Crystal, Space group, Case, Theory, Remark, Average outward displacement of the defect's nearest neighbors [Å], Largest displacement of a host atom [Å]
yttrium scandium aluminum nitride (YSc4AlN6), C2/m, "Va_N (q = 0) (site 1 of 4), cell size N_atoms = 36", r²SCAN, -, 0.081, 0.203
ScZr2Fe intermetallic, P4mm, "Zr_Fe (q = 0), cell size N_atoms = 32", r²SCAN, -, 0.195, 0.362
Zr5P2Se4, C2/m, "Va_Zr (q = 0) (site 2 of 3), cell size N_atoms = 33", r²SCAN+D3(BJ), -, -0.066, 0.117
cesium potassium indium chloride (CsK2InCl6), R3, "Va_In (q = 0), cell size N_atoms = 40", HSE06, -, -0.031, 1.505
Ta3Ru2Al, P4/mmm, "neutral Al vacancy, 24-atom cell", r²SCAN, -, -0.004, 0.065
AsS, C2/m, "neutral S-on-As antisite, 36-atom cell", rVV10, -, 0.254, 0.434
hafnium vanadium aluminum carbide (Hf3VAl2C2), P3m1, "Va_V (q = 0), cell size N_atoms = 32", GGA-PBEsol, -, 0.117, 0.125
In3GaAl4N8, P3m1, "neutral N vacancy (site 4 of 8), 48-atom cell", r²SCAN, -, -0.107, 0.169
radium magnesium antimonide (Ra2MgSb2), Ibam, "Va_Mg (q = 0), cell size N_atoms = 30", r²SCAN, -, 0.166, 0.371
CaFe2Al3 intermetallic, Cmcm, "Va_Al (q = 0) (7-fold site), cell size N_atoms = 24", r²SCAN, -, -0.012, 0.130
SrB2MnO6, R-3, "Va_Sr (q = 0), cell size N_atoms = 40", r²SCAN, -, 0.065, 0.069
W4MoSi10, Immm, "neutral W vacancy (site 1 of 2), 30-atom cell", r²SCAN, -, -0.045, 0.060
CaMn2NAs, Cmcm, "Va_N (q = 0), cell size N_atoms = 30", r²SCAN, -, -0.209, 0.219
CoSO4, Pnma, "Va_S (q = 0), cell size N_atoms = 48", r²SCAN, not the ground state, -0.002, 0.678
indium lead iodide (InPb2I5), Fmmm, "Va_Pb (q = 0), cell size N_atoms = 32", r²SCAN, -, -0.006, 0.836
Co2Ni2Si3Ge5, Cm, "Va_Si (q = 0) (site 3 of 3), cell size N_atoms = 36", r²SCAN, -, 0.043, 0.630